Simulation summary

| Formula | Symmetry | Case | Theory | Remark | Result |
|---|---|---|---|---|---|
| a-InGaZnO4 (low density, 5.24 g/cc) | - | In atom (with a share of the trapped electrons; neighbours O at 2.11, 2.15 and 2.17 Å; nearest metal Ga at 2.61 Å; 3.44 Å from the defect) at an O vacancy holding one H (charge -1; as H on metal; the missing O was bonded to 2 Ga and 1 Zn; nearest metals Ga at 1.7 Å, Ga at 1.8 Å, Zn at 3.1 Å, Zn at 3.3 Å and In at 3.4 Å) | DFT (r2SCAN) | a learned potential made the glass; metals trap two of the electrons, and in HSE06 such forms are almost never as stable as charge +1 | change in s-orbital occupation in the atomic sphere relative to the same atom in the defect-free structure 0.12 |
| TiN(111) with θ(O) = 1 at the next N sites and θ(H) = 1/3 on top of the O | - | dicarbonyl(cyclopentadienyl)(ethyl)ruthenium adsorbed, supercell area of 0.93 nm² | r2SCAN+rVV10 | not checked against measurements | E_ads of the molecule (negative = bound) -0.96 eV |
| single Cu adatom at a close-packed step on Cu(100) with 50% Ge in the edge row, at every other site | - | - | transition-state theory on RPBE with r2SCAN+rVV10's prefactor | the same calculation in r2SCAN+rVV10 missed its lab check on barriers; the added element's arrangement is assumed | terrace site-to-site jump frequency per path at 25 °C 7300 s⁻¹; terrace site-to-site jump frequency per path at 100 °C 410000 s⁻¹; terrace site-to-site jump frequency per path at 250 °C 4e+07 s⁻¹; terrace site-to-site jump frequency per path at 400 °C 5.1e+08 s⁻¹ |
| decomposition of *CH2OH to *CH2 and *OH over PtSi(011) | - | - | non-spin-polarized r2SCAN+rVV10//rev-vdW-DF2 | the same calculation in rev-vdW-DF2 missed its lab check; these minima needn't be the lowest | forward activation energy from the local minimum immediately preceding the transition state 0.607 eV; Ea,rev from the local minimum directly following the TS 1.540 eV |
| NaCl-type AlN with 33.3% Mg and 16.7% Ta substitution on the cation sublattice | - | cell and ions relaxed to zero stress, single Al24Mg16Ta8N48 SQS cell | r2SCAN+rVV10 | - | effective coordination number around N 5.7; average bond length lav of N 2.088 angstrom |
| the reaction Sc(cyclo[CCHCHCHCH])(Me-amd)(Cp)* → Sc(Me-amd)(Cp)* + cyclo[CCHCHCHCH]* on Al/Sc-terminated Al3Sc(111) | - | Me-amd: N,N'-dimethylacetamidinate | optB88-vdW//rev-vdW-DF2 | the same calculation in rev-vdW-DF2 missed its lab check | activation energy (Ea) relative to the adsorbed reactant state 0.53 eV |
| the aqueous conversion of [Ta(C2H3O2)(OH)4(H2O)] (octahedral, singlet, ligand bound by 1 carboxyl O) to [Ta(C2H3O2)(OH)4] (octahedral, singlet, ligand bound by 2 carboxyl O) | - | balanced by liquid water; ligand, in any protonation state: acetate | LC-ωPBE-D3(BJ)/SMD//B3LYP-D4 with no outer waters | not checked against measurements | standard free energy change ΔG° at 25 °C 6.6 kJ mol⁻¹ |
| TiBr4/C54-TiSi2(111) (Si-terminated, Si precoverage 8.8 nm⁻²) | - | A = 1.36 nm² | RPBE//rev-vdW-DF2 | the same calculation in rev-vdW-DF2 missed its lab check on clean surfaces; an adsorbed state may be short-lived | coverage-induced change in adsorption energy from the clean surface (positive if weaker) -0.14 eV |
| beta-Ga2O3 | C2/m | Os on Ga's site, in its lowest form at each charge | DD-r2SCAN | not checked against measurements | transition level ε(0/+) measured from the VBM 4.09 eV; ∂(ε(+1/0) − E_VBM)/∂P 7 meV/GPa; pressure derivative of the (+1/0) level depth below the conduction-band minimum 38 meV/GPa |
| cyclo[CH2CH2CH2CH2CH2CH2]* on Si-terminated tetragonal MoSi2(112) | - | - | rev-vdW-DF2 | - | ΔZPE_ads 0 eV; q_ads (Bader) -0.05 e; adsorption-induced work function change at a coverage of one adsorbate per 1.24 nm² -0.10 eV; highest harmonic vibrational frequency of the adsorbate 2956 cm⁻¹ |
| formation of [Ru(C8H5O4)(OH)(H2O)4]⁺ and H2O from [Ru(H2O)6]³⁺ and C8H4O4²⁻ in aqueous solution | - | ligand, in any protonation state: phthalate | r2SCAN-D4/SMD//B3LYP-D4 with no outer waters | the same calculation in ωB97M-V/SMD missed its lab check; the method's mean absolute error on like measurements is 8.8 log units | log10 of the association constant at 25 °C 27.6 |
| gas-phase reaction SiMe3(OEt) → SiMe3(OH) + C2H4 | - | - | PBE0-D3(BJ) | not checked against measurements | ΔH‡ (298 K), one step 262.9 kJ mol⁻¹; entropy of activation at 298 K and 1 bar (one step) 5 J/(mol K) |
| aqueous Si–N cleavage of the Si(NH2)2(OH)-NHSiH3 cluster model of SiN_x with water as the reactant and H2SO4 as the promoter | - | 3 extra explicit H2O, [preassociated etchant] = 1 M, associative mechanism | PBE0-D3(BJ)/SMD//B3LYP-D4 | this method missed its lab check; the change with temperature is unreliable; probably overstates the barrier, as another protonated group would leave first; ωB97M-V's Si-N barriers are far below those from measured etch rates | log10 of the per-bond transition state theory rate in s⁻¹ at 80 °C with 1 M preformed etchant complex 6.6; log10 of the per-bond transition state theory rate in s⁻¹ at 160 °C with 1 M preformed etchant complex 7.9 |
| gas-phase ion-pair dissociation e⁻ + SnClBr3 → SnClBr2⁺ + Br⁻ + e⁻ | - | - | B2GP-PLYP-D3(BJ)//ωB97X-D3(BJ) | not checked against measurements | 0 K thermochemical threshold energy 8.08 eV |
| (2×2)-O_hcp/Ru(0001) at θ_O = 0.25 | - | surface Ru atom (bonded to 9 Ru, and to O of the adsorbate; 1.2 Å below the adsorbate-free surface's top heavy atom) beside reacted N2O (split into N2 (on Ru) and O (on Ru)), at a coverage of 0.99/nm² | RPBE ΔSCF on r2SCAN+rVV10 geometries | other products may be lower | Ru 3d5/2 BE (vs. EF, one-point calibration to experiment) 279.87 eV; Ru 3d5/2 core-level shift with respect to the substrate line -0.12 eV |
| Pd2Si | P-62m | Pd on Si's site paired with one Si vacancy | DFT (r2SCAN) | this method missed its lab check on diffusion in compounds; may not be converged with the cell's size; the crystal distorts easily, so it may depend on the cell | c-axis migration barrier 0.33 eV; activation enthalpy for diffusion parallel to c, ΔHf + ΔHm, at stoichiometry and 300 °C 3.31 eV |